PW91 run on orthorhombic LaYZr2O7 [Imma] (remark: doubtful: it includes the strain energy of another functional's geometry) finished: energy of mixing from La2Zr2O7 and Y2Zr2O7 in the Fd-3m structure = 3.321 meV/atom